* α-cristobalite SiO₂(101) surface with 4.9 single silanol groups/nm², reaction O-SiH2(NEt2)* + NH2 → O-SiH2(NEtCHMe)* + NH3 (hydrogen abstraction by a radical; following O-H* + SiH2(NEt2)2 → O-SiH2(NEt2)* + HNEt2; the grafted Si is bonded to one O of the surface), 1.63 nm² cell: HSE06-D3(BJ)//r2SCAN+rVV10 (remark: not checked against measurements; depends by tenths of an eV on whether the radical is hydrogen-bonded; depends on whether the radical takes a hydrogen bond) activation energy Ea measured from the adsorbed state 0.14 eV, ΔE‡ relative to separated reactants 0.02 eV, reverse activation energy relative to the adsorbed products 0.87 eV, overall energy barrier including desorption (largest rise from any state to a subsequent one) 0.16 eV
* a-InGaZnO₄ obtained at a quenching rate of 270 K ps⁻¹, O atom (bonded to 3 Ga; to 2 Ga and 1 Zn without the defect; 2.01 Å from the defect) at an O vacancy (charge +2; the missing O was bonded to 1 Ga and 2 Zn; nearest metals Ga at 2.0 Å, Ga at 3.0 Å, Zn at 3.0 Å, Zn at 3.0 Å and Ga at 3.1 Å): r2SCAN (remark: such values missed their lab check; a learned potential made the glass; includes a lasting rearrangement of the glass) C_Q(¹⁷O) 5.92 MHz, ηQ 0.22
* Ge(001)-(2×1)-Cl surface, reaction SiH4(g) + Cl* → SiH3* + HCl(g) (exchange with a surface group; the two bonds swap partners) at a surface Ge atom, 2.56 nm² cell: ωB97M-V//r2SCAN+rVV10 (remark: not checked against measurements) adsorption energy before reaction (negative if bound) -0.17 eV, reaction energy ΔE, separated reactants → separated products 0.10 eV, reaction energy from separated reactants to adsorbed products, before desorption -0.07 eV, ΔE_des of the gaseous product 0.17 eV
* gadolinium-doped Hf₀.₅Zr₀.₅O₂ in the polar Pca2_1 phase, Gd on 12.5% of cation sites with compensating V_O on 3.12% of O sites, stress-free, one quasi-random Hf14Zr14Gd4O62 cell: LDA (remark: not checked against measurements) Hill-averaged bulk modulus 221 GPa, VRH shear modulus 90 GPa